We ran DFT-PBEsol on cadmium diarsenide in #98 (-0.8% biaxial strain in the (001) plane) and found that its strain component in the direction normal to (001) is 0.666 %.

We ran DFT-PBE on CdPdF6 in R-3 and found that its calculated lowest direct band-gap energy E<sub>dir</sub> is 1.692 eV.